Computed values

## ZnSnO3 (space group C2/m), under uniaxial strain of +1.2% in the [010] direction
MACE-MPA-0+D3(BJ) (machine-learned potential) results
volume: 12.5 Å³ per atom

## ordered Hf0.25Zr0.75S2 (space group Pm)
HSE06@PBE results
calculated smallest direct gap: 2.097 eV

## ordered Ge0.5Sn0.5O2 (space group Cmmm)
PBE0 results
calculated smallest direct gap: 3.087 eV

## KMgNiO6I (space group P312), +2.4% biaxial strain in the (0001) plane
HSEsol results
net magnetic moment: 0.20 μB per atom